{"formula": "Sr6SeTe5", "sg": "C2/m", "case": "Cl substituting for Te (site 1 of 3), 1 in 15", "xc": "r²SCAN", "remark": "doubtful", "energy of substitution [eV]": 0.0}
{"formula": "Hg10SSeTe8", "sg": "P1", "case": "neutral Hg vacancy (site 2 of 10), 40-atom cell", "xc": "r²SCAN", "mean outward NN displacement Δr around the defect [Å]": -0.106, "displacement d_max of the most displaced host atom [Å]": 1.192}
{"formula": "LiNbO3-type zinc metagermanate", "xc": "HSE06", "electron effective mass [m_0]": 0.26}
{"formula": "NaNiO2 (sodium nickelate)", "sg": "P2_1/c, no. 14", "case": "(110) slab, d_slab = 11.7 Å", "xc": "HSEsol", "remark": "doubtful: this k-mesh is coarse for a metal", "CBM depth below vacuum [eV]": 3.4}
{"formula": "Ag2BaGeSe2S2", "sg": "Fmm2, no. 42", "xc": "LDA", "remark": "doubtful: it includes the strain energy of another functional's geometry", "enthalpy of mixing ΔH_mix from the I-42m end members BaAg2GeS4 and BaAg2GeSe4 [meV per atom]": 8.653}
{"formula": "Sc6PTe3Se2", "sg": "C2/m", "case": "Y substituting for Sc (site 2 of 2), 1 in 18", "xc": "r2SCAN+SOC", "electronic density of states near the Fermi level (within about 0.4 eV) [states/eV per atom]": 0.452}
{"formula": "beta-iron disilicide", "case": "Fe-site Os (Os_Fe) (site 2 of 2), 1/8 substitution", "xc": "r²SCAN", "length of lattice vector a [Å]": 9.857, "lattice parameter b [Å]": 7.766, "lattice constant c [Å]": 7.820, "mean dopant–neighbour distance over the 8 closest atoms [Å]": 2.440, "atomic volume change ΔΩ/Ω0 [%]": 2.087}
{"formula": "rutile TiO2", "sg": "P42/mnm", "case": "Br substituting for O, 3.12% Br", "xc": "r²SCAN", "theoretical largest eigenvalue gap in the neighborhood of the Fermi level [eV]": 2.149, "theoretical HOMO-LUMO energy gap ΔEHL [eV]": 0.000, "experiment": "undoped TiO2 (rutile, P42/mnm): band gap = 3.03 eV"}